First-principles data

Q: What does r2SCAN+rVV10 give for a normal Al-O bond in the near-interface region of Al2O3 on In0.5Ga0.5As(110) (1.8 Å into the amorphous Al2O3 from interface 1, the upper (110) face of In0.5Ga0.5As against Al2O3, total charge 0, reaction: Al-O + H2 → Al-H + H-O) (remark: one path at one site in one model; may include a change elsewhere in the stack; not checked against measurements)?
A: The forward barrier is 0.85 eV, the reverse barrier is 0.04 eV and the reaction energy (final less initial state) is 0.81 eV.

Q: What does r2SCAN give for a Ge dangling bond (backed by two Si and one Ge) near the interface of SiO2 on relaxed Si0.5Ge0.5(001) (0.9 Å into the Si0.5Ge0.5 from interface 1, total charge -1, reaction: Ge-H + H in a bond of the channel → bare Ge + H2) (remark: one path at one site in one model; the bonds that change differ from those named; the same calculation in HSE06 missed its lab check)?
A: The forward barrier is 0.41 eV, the reverse barrier is 0.26 eV and the reaction energy (final less initial state) is 0.15 eV.